DFT results

compound & space group & theory & highest polar longitudinal optical phonon frequency [cm-1] \\
\hline
CaCrSi4O10 & P4/ncc & r2SCAN+U and HSE06 & 1288 \\
KZnBe$_{3}$F$_{9}$ & P-6c2, hexagonal & r²SCAN & 986 \\